polar orthorhombic (Pca21) Hf0.5Zr0.5O2 with Al on 6.25% of the cation sites and compensating vacancies on 1.56% of the O sites, (001) film, -3% biaxial strain, one Hf15Zr15Al2O63 SQS; DFT (r2SCAN) (remark: not checked against measurements); lattice parameter a: 5.103 angstrom; cell parameter b: 4.879 angstrom; c lattice parameter: 5.159 angstrom
CaF2 (Fm-3m), O on F's site next to a vacancy of F, charge 0, C2v symmetry, local vibrational mode: the highest of 3; DFT (r2SCAN); mode frequency (harmonic): 508 cm^-1; harmonic wavenumber after ¹⁶O → ¹⁸O isotopic substitution of the defect's oxygen: 488 cm^-1
bare (001) surface of the monoclinic polymorph of HfO2, ordered monolayer of the carboxylic acid C3H6O2 (R-COOH → RCOO* + H*, R = ethyl, H* on a surface anion); optB88-vdW on rev-vdW-DF2 geometries (remark: this kind of calculation missed its lab check; at one density or more, includes a rearrangement of the surface); grafting density that minimizes the energy per molecule (candidates 2.53 and 3.79): 2.53 molecules/nm²
CH2C(O)CHC(C)O* → CH2C(O)CHCC* + O* on Ru(10-11); rev-vdW-DF2 (remark: this method missed its lab check); Ea from the adsorbed reactant: 0.97 eV